formula	system	method	remark	result
antipolar o-Hf0.5Zr0.5O2 (Pbca) with 3.12% Zn cation substitution compensated by 1.56% vacancies on the O sublattice	clamped to the polar phase's (111) plane at 0% biaxial strain, in its own lowest orientation, one quasi-random Zr16Hf15ZnO63 cell	r2SCAN meta-GGA	not checked against measurements	shortest edge of the pseudocubic cell 5.037 Å; middle edge of the pseudocubic cell 5.091 Å; longest edge of the pseudocubic cell 5.258 Å
amorphous Ga2O3 (a-Ga2O3)	Ga atom (bonded to 5 O; 3.70 Å from the defect) at an O vacancy holding two H (charge +2; as one H on metal and a hydroxyl; the missing O was bonded to 3 Ga; nearest metals Ga at 1.8 Å, Ga at 1.9 Å, Ga at 2.3 Å, Ga at 3.0 Å and Ga at 3.7 Å)	r2SCAN meta-GGA	not checked against measurements; a learned potential made the glass; without the cell's charged background, about 0.2 eV higher per unit of positive charge; with the core hole its sign may differ	initial-state Ga 1s binding-energy shift (relative to its element's mean in the defect-free film) -0.05 eV; initial-state Ga 1s binding-energy shift (relative to the same atom without the defect) 0.06 eV
protolysis reaction Al(CH3)2Cl(g) + CH3C(O)OH(g) → Al(CH3C(O)O)(CH3)2(g) + HCl(g)	-	ωB97X-D3(BJ)	-	reaction entropy at 298 K and 1 bar -43.7 J/(mol K); zero-point contribution to the reaction enthalpy -10.2 kJ/mol
surface-hydroxylated m-HfO2(-111) (2.3 OH_t and 2.3 OH_br per nm²)	surface O atom (bonded to 3 Hf, and to Si of the adsorbate; 1.4 Å below the adsorbate-free surface's top heavy atom) beside the adsorbed product of the step O-SiH2(NEt2)* + H2O → O-SiH2(OH)* + HNEt2 (earlier: SiH2(NEt2)2 binds at O-H and loses NEt2 as HNEt2), coverage 0.76 per nm²	r²SCAN ΔSCF on r²SCAN+rVV10 geometries	its lab check passed, but had no case like this; the product may have lower forms	core-level O 1s binding energy (from the vacuum level of the adsorbate-free surface, calibrated to one measured line) 535.69 eV; core-level O 1s binding-energy shift (relative to the substrate's own line) 0.48 eV; initial-state part of the O 1s shift (relative to the substrate's own line) 0.02 eV; final-state (screening) part of the O 1s shift (relative to the substrate's own line) 0.46 eV